{"compound": "barium magnesium copper arsenide Ba3Mg2Cu2As4", "space_group": "P-3m1", "method": "DFT-HSE06", "E_f [eV per atom]": -1.00}
{"compound": "BaMgGa intermetallic", "space_group": "P4/nmm", "method": "DFT-HSE06", "remark": "doubtful: it includes the strain energy of another functional's geometry", "E_f [eV per atom]": -0.33}
{"compound": "tin molybdenum sulfide SnMoS4", "space_group": "R3m", "method": "DFT (LDA)", "E_f [eV per atom]": -0.55}
{"compound": "magnesium ruthenium iridium germanide MgRuIrGe", "space_group": "F-43m", "method": "DFT-PBEsol", "E_f [eV per atom]": -0.30}
{"compound": "SrPdPt3Ag intermetallic", "space_group": "R3m", "method": "r2SCAN+SOC", "E_f [eV per atom]": -0.47}
{"compound": "WRu2Ni intermetallic", "space_group": "I4/mmm", "method": "AM05", "E_f [eV per atom]": 0.03}
{"compound": "CoPt2Ni", "space_group": "P4/mmm", "method": "RPA@PBEsol", "remark": "doubtful: it includes the strain energy of another functional's geometry", "E_f [eV per atom]": -0.14}
{"compound": "La2Ir2Ag", "space_group": "Immm", "method": "PET-OMat-S (machine-learned potential)", "E_f [eV per atom]": -0.57}
{"compound": "Cs2NaLiZn2O4", "space_group": "Cm", "method": "r2SCAN+rVV10", "E_f [eV per atom]": -1.58}
{"compound": "sodium thallium sulfide NaTlS", "space_group": "P3m1", "method": "DFT-HSE06", "remark": "doubtful: it includes the strain energy of another functional's geometry", "E_f [eV per atom]": -0.70}
{"compound": "ScRuNiIn", "space_group": "F-43m", "method": "DFT-HSE06", "E_f [eV per atom]": -0.52}
{"compound": "calcium aluminum antimonide CaAlSb", "space_group": "I4/mmm", "method": "PET-OMAD-S (machine-learned potential)", "E_f [eV per atom]": -0.57}
{"compound": "H2InI3Br2", "space_group": "P1", "method": "DFT (LDA)", "remark": "doubtful: it includes the strain energy of another functional's geometry", "E_f [eV per atom]": -0.62}
{"compound": "Cu2HgSiSeTe3", "space_group": "Cm", "method": "AM05", "E_f [eV per atom]": -0.06}
{"compound": "ZnSbS3", "space_group": "C2/m", "method": "rVV10", "E_f [eV per atom]": -0.31}
{"compound": "ordered SnS0.5Te1.5", "space_group": "P-3m1", "method": "DFT (LDA)", "remark": "doubtful: it includes the strain energy of another functional's geometry", "E_f [eV per atom]": -0.07}
{"compound": "SrTiIrGa intermetallic", "space_group": "F-43m", "method": "SevenNet-l3i5 (machine-learned potential)", "E_f [eV per atom]": -0.09}
{"compound": "Ta3Ge5As", "space_group": "C2", "method": "DFT (LDA)", "E_f [eV per atom]": -0.30}
{"compound": "SrCuZn2Ga", "space_group": "Imm2", "method": "DFT-PBEsol", "E_f [eV per atom]": -0.23}
{"compound": "magnesium lanthanum oxide MgLa3O", "space_group": "Pm-3m", "method": "DFT-HSE06", "E_f [eV per atom]": -1.24}
{"compound": "Ti3C2N", "space_group": "P-3m1", "method": "DFT (LDA)", "remark": "doubtful: it includes the strain energy of another functional's geometry", "E_f [eV per atom]": -1.35}
{"compound": "lead cadmium tin telluride Pb4CdSnTe6", "space_group": "P-3m1", "method": "LAK", "remark": "doubtful: it includes the strain energy of another functional's geometry", "E_f [eV per atom]": -0.38}
{"compound": "Sn4Ge2SeTe5", "space_group": "P3m1", "method": "DFT-r2SCAN", "E_f [eV per atom]": -0.20}
{"compound": "ordered Cd0.8Zn0.2Te", "space_group": "I-4m2", "method": "optB88-vdW", "E_f [eV per atom]": -0.41}
{"compound": "lithium yttrium carbide LiYC", "space_group": "F-43m", "method": "DFT-PBEsol", "E_f [eV per atom]": -0.16}
{"compound": "Cd2SnPbGe2P2As2", "space_group": "P1", "method": "DFT-HSE06", "E_f [eV per atom]": -0.02}
{"compound": "ScZrCuZn intermetallic", "space_group": "P4mm", "method": "optB86b-vdW", "remark": "doubtful: it includes the strain energy of another functional's geometry", "E_f [eV per atom]": -0.26}
{"compound": "SnMoS3Te", "space_group": "P3m1", "method": "HSE06+D3(BJ)", "E_f [eV per atom]": -0.47}
{"compound": "zinc scandium selenide ZnScSe2", "space_group": "P4/mmm", "method": "MS1", "E_f [eV per atom]": -1.02}
{"compound": "Ag6In intermetallic", "space_group": "C2/m", "method": "optB86b-vdW", "remark": "doubtful: it includes the strain energy of another functional's geometry", "E_f [eV per atom]": -0.03}
{"compound": "BaRu2AsP", "space_group": "I4mm", "method": "DFT-HSE06", "E_f [eV per atom]": -1.00}
{"compound": "ordered MgTe0.5S0.5", "space_group": "Cm", "method": "DFT-PBEsol", "E_f [eV per atom]": -1.08}